## lithium cobalt germanide LiCo₆Ge₆ (P6/mmm), (10-11) face, film thickness 7.5 Å
DFT (PBEsol) results
density of states within about 0.2 eV of the Fermi level: 0.806 states/eV per atom

## lanthanum rhodium aluminum germanide La₃RhAl₃Ge₂ (P-62m), (10-10) face, film thickness 6.2 Å
r2SCAN+D3(BJ)-ATM+SOC results
remark: doubtful
density of states within about 0.2 eV of the Fermi level: 0.578 states/eV per atom

## Ni-Cu compound Ni₄Cu (I4/m), (110) face, film thickness 11.7 Å
HSE06 hybrid DFT results
remark: doubtful: the cells may be in different spin or electronic states, so their differences needn't come from the stated change
density of states within about 0.2 eV of the Fermi level: 0.239 states/eV per atom
spin polarisation near the Fermi level: -13.83 %
largest spin moment on one atom: 1.024 μB

## YZrZn2 (Fm-3m)
HSE06 hybrid DFT results
density of states within about 0.2 eV of the Fermi level: 0.659 states/eV per atom
mean Fermi velocity: 3.513 10⁵ m/s

## gadolinium platinum silicide GdPt₂Si₂ (P4/nmm), (100) face, film thickness 6.3 Å
HSE06 hybrid DFT results
density of states within about 0.2 eV of the Fermi level: 0.450 states/eV per atom
spin polarisation near the Fermi level: -2.61 %
largest spin moment on one atom: 7.212 μB

## Au5Ag6Cu (Immm), (001) surface, 6.0 Å film
DFT (PBEsol) results
remark: doubtful
density of states within about 0.2 eV of the Fermi level: 0.345 states/eV per atom

## ruthenium chromium oxide RuCrO₄ (Cmmm), (100) face, film thickness 12.6 Å
r2SCAN meta-GGA results
remark: doubtful
density of states within about 0.2 eV of the Fermi level: 0.307 states/eV per atom
spin polarisation near the Fermi level: 60.70 %
largest spin moment on one atom: 2.190 μB

## titanium niobium carbide Ti₂Nb₂C₃ (C2/m), (001) face, film thickness 15.8 Å
r2SCAN+SOC results
density of states within about 0.2 eV of the Fermi level: 0.520 states/eV per atom

## Mo-Co-Al compound Mo₃Co₃Al₂ (R32), (10-10) face, film thickness 4.0 Å
SOGGA results
density of states within about 0.2 eV of the Fermi level: 1.254 states/eV per atom

## Rh-Co-Pt compound RhCo₂Pt (I-4m2)
HISS results
density of states within about 0.2 eV of the Fermi level: 0.380 states/eV per atom
spin polarisation near the Fermi level: -46.44 %
largest spin moment on one atom: 2.216 μB

## La-Ag-Pb compound LaAgPb, (11-20) surface slab, t ≈ 7 Å, outermost Ag atoms replaced with Mg
r2SCAN meta-GGA results
density of states within about 0.2 eV of the Fermi level: 0.621 states/eV per atom

## Ba-Sr-Pt-Zn compound BaSrPtZn (R3m), (11-20) face, film thickness 4.4 Å
r2SCAN meta-GGA results
density of states within about 0.2 eV of the Fermi level: 0.350 states/eV per atom

## niobium cobalt silicide Nb₂CoSi₂ (C2/m), (001) face, film thickness 15.9 Å
r2SCAN+rVV10 results
density of states within about 0.2 eV of the Fermi level: 0.551 states/eV per atom

## Mg-Zr-Sn compound MgZrSn, (001) surface slab, ~8 Å thick, indexed on the ordered crystal's axes, outermost Sn replaced by Pb
DFT (PBEsol) results
density of states within about 0.2 eV of the Fermi level: 0.769 states/eV per atom

## VNi (P4/nmm)
WC results
density of states within about 0.2 eV of the Fermi level: 0.850 states/eV per atom
mean Fermi velocity: 2.841 10⁵ m/s

## Sr-Mg-Ag-Sn compound SrMgAgSn₂ (I-4m2), (100) face, film thickness 11.5 Å
DFT (PBEsol) results
density of states within about 0.2 eV of the Fermi level: 0.323 states/eV per atom

## scandium nickel silicide Sc₂Ni₃Si (P6₃/mmc), (10-10) face, film thickness 4.3 Å
HSE12 results
density of states within about 0.2 eV of the Fermi level: 0.268 states/eV per atom

## copper antimonide Cu₈Sb, (110) surface slab, t ≈ 11 Å, outermost Cu atoms replaced with Au
HISS results
remark: doubtful
density of states within about 0.2 eV of the Fermi level: 0.242 states/eV per atom

## Pt-Ni compound Pt₂Ni₅ (C2/m), (001) face, film thickness 11.3 Å
DFT (PBEsol) results
density of states within about 0.2 eV of the Fermi level: 1.688 states/eV per atom
spin polarisation near the Fermi level: -63.88 %
largest spin moment on one atom: 0.840 μB

## Hf-Nb-Pd compound HfNbPd (P4/nmm), (100) face, film thickness 5.1 Å
BEEF-vdW results
density of states within about 0.2 eV of the Fermi level: 1.086 states/eV per atom

## Mn-Rh-In compound MnRh₅In₄ (P4/mmm), (110) face, film thickness 8.9 Å
DFT (PBEsol) results
density of states within about 0.2 eV of the Fermi level: 0.700 states/eV per atom
spin polarisation near the Fermi level: 16.66 %
largest spin moment on one atom: 3.816 μB

## La-Ag-Cu compound La₂AgCu, (110) surface slab, slab thickness of about 8 Å
r2SCAN meta-GGA results
density of states within about 0.2 eV of the Fermi level: 1.043 states/eV per atom

## Y3IrAg2 (P-3m1), (10-10) surface, 8.6 Å film
vdW-DF3-opt2 results
density of states within about 0.2 eV of the Fermi level: 0.742 states/eV per atom

## Ca-Mg-Au compound CaMgAu₂ (P4/mmm), (110) face, film thickness 7.2 Å
HISS+SOC results
remark: doubtful
density of states within about 0.2 eV of the Fermi level: 0.467 states/eV per atom

## hafnium tungsten carbide HfW₃C₄ (C2/m), (010) face, film thickness 4.7 Å
r2SCAN meta-GGA results
density of states within about 0.2 eV of the Fermi level: 0.573 states/eV per atom

## lanthanum boride La₃B₄ (Immm), (100) face, film thickness 4.8 Å
HISS results
density of states within about 0.2 eV of the Fermi level: 0.385 states/eV per atom

## Ca3IrAl3Si2, (10-10) film, about 12 Å thick (on the ordered crystal's own axes), with Mg for the outermost Ca
v2-sregTM results
density of states within about 0.2 eV of the Fermi level: 0.469 states/eV per atom

## Cu-Ga-Al compound Cu₅GaAl₂ (I4/mmm), (100) face, film thickness 8.4 Å
HSE06 hybrid DFT results
density of states within about 0.2 eV of the Fermi level: 0.243 states/eV per atom

## BaPt₂AsSb (P2₁/m), (010) face, film thickness 4.6 Å
DFT (PBEsol) results
remark: doubtful
density of states within about 0.2 eV of the Fermi level: 0.579 states/eV per atom

## titanium gallium silicide Ti₂GaSi₃ (Amm2), (010) face, film thickness 3.6 Å
DFT (PBEsol) results
density of states within about 0.2 eV of the Fermi level: 1.014 states/eV per atom

## yttrium aluminum silicide YAlSi (P-62m), (10-10) face, film thickness 6.0 Å
DFT-LDA results
density of states within about 0.2 eV of the Fermi level: 0.392 states/eV per atom

## yttrium zinc selenide Y₆ZnSe₅ (C2/m), (010) face, film thickness 6.1 Å
DFT (PBEsol) results
density of states within about 0.2 eV of the Fermi level: 0.558 states/eV per atom